DFT results

[r²SCAN+U] Co4B6O13 (I-43m): energy to give off O2 = 5.82 eV per molecule, mass that the first step gives off as O2 = 7.9 %
[DFT (r2SCAN)] cubic LaCuO₃ (remark: the crystal is unstable): energy to give off O2 = 1.26 eV per molecule
[r²SCAN+rVV10] triclinic CaBi(PO₄)Cl₂ (P-1, triclinic) (remark: the crystal is unstable): energy to give off O2 = 4.39 eV per molecule
[r²SCAN+U] rhombohedral Ac₂FeAlO₆ (R-3, rhombohedral) (remark: the crystal is unstable): energy to give off O2 = 6.54 eV per molecule
[DFT (r2SCAN)] orthorhombic AcPdO₃ (Pnma, orthorhombic) (remark: the crystal is unstable): energy to give off O2 = 0.42 eV per molecule
[DFT (r2SCAN)] rhombohedral AcCoO₃ (R-3c, rhombohedral) (remark: the crystal is unstable): energy to give off O2 = 4.87 eV per molecule